Task: estimate the DFT-HSE06 result for CaPt2GeSi (P4/nmm, #129).
Answer: calculated band gap Eg 0.0 eV

Q: What does DFT-HSE06 give for the molybdenum gallium carbide Mo3GaC2 (P63/mmc, #194) (on the lattice of Cr3GaC2)?
A: The average DOS within approximately ±0.4 eV of the Fermi level is 0.469 states/eV per atom.

Q: What does DFT-PBEsol give for GeCrF6 (R-3, #148)?
A: The calculated band gap Eg is 0.0 eV.

Q: What does MS2 give for YHf2Co3 (P4/mmm) (remark: doubtful)?
A: The net magnetic moment μ is 0.4 μB/atom.